DFT results

Crystal & Space group & Functional & Formation enthalpy [eV/atom] \\
\hline
BaTh₄IrPt₄ & Cmcm & r2SCAN+rVV10 & -1.1 \\
Ca6MoH12 & R-3 & r2SCAN+rVV10 & -0.5 \\
SrTa₄W₃As₂ & P4/mmm & DFT-r2SCAN & -0.3 \\
Hf₁₂Ti₉Mo₄Sn₁₅ & P-31m & DFT (LDA) & -0.4 \\